Calculated properties

Formula, Case, Functional, Remark, "200 °C forward rate constant, log10(k/s⁻¹)", "300 °C forward rate constant, log10(k/s⁻¹)", "400 °C forward rate constant, log10(k/s⁻¹)"
dissociation of adsorbed MoCl₅ into adsorbed MoCl₄ and Cl on H-precovered Mo(321) (10.8 H atoms per nm²), 1.11 nm² cell, harmonic transition-state theory on RPBE//rev-vdW-DF2, "it may split as it lands; the saddle has no imaginary mode on a rigid slab; the layer rearranges into a higher form than its reference, and a lower one may exist; may be too fast, as any rise to the separated fragments isn't counted; further bonds break past the saddle", 10.1, 10.6, 10.9
RhH(CO)₄(ads) → Rh(CO)₄(ads) + H(ads) on Rh(111) at a H precoverage of 9.9 nm⁻², 1.01 nm² cell, harmonic transition-state theory on r²SCAN+rVV10//rev-vdW-DF2, "the same calculation in rev-vdW-DF2 missed its lab check on clean surfaces' barriers; an adsorbed state may be short-lived; it may split as it lands; the slab's lower magnetic state isn't used; may be too fast, as any rise to the separated fragments isn't counted", 13.0, 13.1, 13.1